{"formula": "tetragonal platinum(II) sulfide", "case": "-1.5% isotropic strain within the (001) plane", "xc": "DFT (r2SCAN)", "unit cell dimension a [angstrom]": 3.444, "cell length c [angstrom]": 6.186, "density [g cm⁻³]": 10.28, "mean nearest-neighbour distance [angstrom]": 2.314, "distance from sulfur to the closest atom in its first coordination shell [angstrom]": 2.314, "longest S–neighbour distance in the first coordination sphere [angstrom]": 2.314, "measured": "unstrained PtS (tetragonal, P42/mmc): a = 3.48, c = 6.11 Å (X-ray diffraction), density 10.25 g/cm³ (298 K)"}
{"formula": "CdZnS2", "sg": "P-4m2", "xc": "DFT (r2SCAN)", "unit cell dimension a [angstrom]": 3.957, "cell length c [angstrom]": 5.709, "density [g cm⁻³]": 4.494, "mean nearest-neighbour distance [angstrom]": 2.398}